Calculated properties

BaAu₂GaGe (No. 129)
functional: r2SCAN meta-GGA
Ga quadrupolar coupling constant CQ (absolute value): 7.47 MHz
highest nuclear quadrupole resonance frequency of gallium: 3.74 MHz
main component Vzz of the EFG tensor at Ge: 3.31 ×10²¹ V/m²
ηQ(Ge): 0.00
Ge quadrupolar coupling constant CQ (absolute value): 15.7 MHz
highest nuclear quadrupole resonance frequency of germanium: 2.62 MHz